We ran hybrid DFT (HSE06) on oxygen vacancy (V_O) in the vicinity of the GeO₂/Ge(001) interface (5.1 Å into the amorphous GeO2 from interface 2, total charge 0, reaction: Ge-Ge + H2O → Ge-OH + H-Ge) (remark: one path at one site in one model; may include a change elsewhere in the stack; not checked against measurements) and found that its formation energy of the initial state from the neutral site and gas-phase H₂O is -0.29 eV, its TS energy referenced to the separated reactants, neutral site and gas-phase H₂O is 0.27 eV and its final-state energy on the reaction path, measured from the unreacted neutral site and isolated H₂O is -1.00 eV.